Computed values

We ran r2SCAN on hexagonal CaSrP₂ (P6̄2m, No. 189) and found that its B0 is 52 GPa. When tetragonal In₅ZnHo (P4/mmm, No. 123) is calculated with r²SCAN+rVV10, the heat of formation is -0.2 eV atom⁻¹. We ran BSE on r²SCAN on rhombohedral CaPtF₆ (calcium hexafluoroplatinate) (R3̄, No. 148) and found that its F K-edge XLD is 0.16 Mb and its BSE core-exciton binding energy of the first F K-edge peak is 4.6 eV. We ran r2SCAN on monoclinic Zr₂HfC₂ (C2/m, No. 12) and found that its total magnetic moment per atom is 0.0 μB/atom. When trigonal FeY₆Si₂S₁₄ (P3, No. 143) is calculated with HSE06, the theoretical smallest valence-to-conduction band separation at the same k-point is 2.66 eV. When Si3Te4 (R-3m) is calculated with r²SCAN+D4, the B0 is 36 GPa. When Ga3SiCN3 (Pmn21) (temperature: 300) is calculated with Boltzmann equation in r²SCAN, the r²SCAN-calculated mean κph at 300 K is 125.71 W/m-K, the κ_lat along the lowest-conductivity axis (T = 300 K, BTE, r²SCAN) is 104.26 W/m-K, the ratio of maximum to minimum directional lattice thermal conductivity at 300 K from the Boltzmann transport equation with the r2SCAN functional is 1.43, the mean phonon Γ/ω at 300 K (r2SCAN BTE) is 0.23 % and the off-diagonal share of the lattice thermal conductivity at 300 K from r2SCAN Boltzmann transport is 0.14 %. When monoclinic MgSr₂TeO₆ (C2/m, No. 12) is calculated with r2SCAN, the ρ_calc is 5.67 g/cc, the energy relative to competing phases is -64 meV per atom and the cohesion energy is 5.01 eV atom⁻¹. When monoclinic Bi₂Te₃ (bismuth telluride) (C2/m, No. 12) is calculated with r²SCAN+rVV10, the total magnetic moment per atom is 0.0 μB/atom. We ran r²SCAN+rVV10 on 1T-silicon ditelluride and found that its B0 is 33 GPa. We ran r²SCAN+rVV10 on TiMo (Pm-3m) and found that its total magnetic moment per atom is 0.0 μB/atom. We ran HSE06 on orthorhombic NiSO₄ (nickel sulfate) (Cmcm, No. 63) (temperature: 300) and found that its Γ_4ph/Γ_total of heat-carrying modes (300 K, BTE, HSE06) is 8.9 % and its phonon mean free path at 50% cumulative lattice thermal conductivity at 300 K (BTE, HSE06) is 20.2 nm. When CsMnH3 (R-3m) is calculated with HSE06, the theoretical smallest valence-to-conduction band separation at the same k-point is 2.03 eV and the theoretical electronic band gap Eg with SOC included is 2.03 eV. When orthorhombic Nb₂CaO₄ (Pbcm, No. 57) (gap: G0W0) is calculated with MPB, on r²SCAN with the gap of G0W0 from r²SCAN, the min. wavelength for anomalous dispersion (negative β2) in a waveguide is 774 nm. We ran r²SCAN+rVV10 on Ti2NbPd (Fm-3m) and found that its middle principal plasma frequency normalised by the highest is 1, its solar absorptivity of a planar surface is 30 %, its daylight transmittance at a film thickness of 200 nm is 0.00 %, its −Re(ε)/Im(ε) at a wavelength of 555 nm is 0.54, its reflectance R at λ = 555 nm is 70 % and its reflectance difference between polarizations at 555 nm is 0 points. When LaCuTeS (P21/c) is calculated with r2SCAN, the ρ_calc is 6.33 g/cc, the energy relative to competing phases is -10 meV per atom and the cohesion energy is 4.77 eV atom⁻¹. We ran r2SCAN on the (10-11) surface of CuMn2O6 (P-31m) and found that its surface energy γ is 0.7 J/m2. When cubic Al₃InSb₄ (P4̄3m, No. 215) is calculated with HSEsol, of the electrons alone, at long wavelengths, the double refraction is 0.000 and the refractive index n is 3.265. We ran Meep, on r²SCAN+rVV10 on orthorhombic In₂MgSr (Pnma, No. 62) and found that its dense-line contrast of the mask is 94.5 % and its best focus (BF) difference between two pitches on the photomask is 19.1 nm. When tetragonal Al₂GeTe (I4̄2d, No. 122) is calculated with HSE06 with spin-orbit coupling, the Eg,dir − Eg (HSE06+SOC) is 0.00 eV and the SOC-induced band gap narrowing (HSE06) is 0.16 eV. We ran r²SCAN+rVV10 on monoclinic Zr₂Se₂S (C2/m, No. 12) and found that its shear modulus is 46 GPa and its elastic modulus is 115 GPa. We ran r2SCAN on tetragonal Al₁₃Pd₂ (I4/m, No. 87) and found that its heat of formation is -0.1 eV atom⁻¹. When Sc4TiN5 (I4/m) is calculated with r²SCAN with the coupling to phonons, the r2SCAN electronic specific heat coefficient γ, including any spin-orbit correction is 5.35 mJ/(mol K²). We ran r2SCAN on cubic InLa₂Te(110) (Fm3̄m, No. 225) and found that its work function is 3.5 eV. When rhombohedral Sc₂SeS (R3̄m, No. 166) (spin-orbit: if heavy) is calculated with anisotropic Eliashberg theory in r²SCAN, the anisotropic Migdal–Eliashberg critical temperature Tc (r²SCAN, SOC-corrected where applicable) is 1.4 K. We ran r2SCAN on rhombohedral Bi₆SeO₁₂(101̄0) (R3̄, No. 148) and found that its surface energy γ is 0.3 J/m2. We ran r²SCAN+U on triclinic Li₂NiTi₄O₂₀P₄ (P1̄, No. 2) and found that its theoretical smallest valence-to-conduction band separation at the same k-point is 3.56 eV. We ran r2SCAN on orthorhombic VCuK₂S₄ (Fddd, No. 70) and found that its heat of formation is -1.2 eV atom⁻¹. We ran r2SCAN on monoclinic CdAg₂SiSe₃S (Pc, No. 7) and found that its shear modulus is 14 GPa and its elastic modulus is 39 GPa. We ran r2SCAN on tetragonal Pr₅As₄S(001) (I4/m, No. 87) and found that its surface energy γ is 0.7 J/m2. When Sc2Zr5O13 (R3) is calculated with DD-r²SCANH with spin-orbit coupling, the theoretical band gap Eg is 6.2 eV. When Cu2MgSiS4 (I-42m) is calculated with r²SCAN+rVV10, the ρ_calc is 3.47 g/cc, the energy relative to competing phases is 9 meV per atom and the cohesion energy is 4.25 eV atom⁻¹. As measured, Cu2MgSiS4 (phase not stated) has a density of 3.392 g/cm³ (X-ray density, orthorhombic).